ZnTi₂N MAX phase, gold incorporated on the titanium sublattice (Au_Ti), doped with 6.25% gold by PBEsol+SOC → density of states N(E) averaged over approximately E_F ± 0.4 eV 0.535 states/eV per atom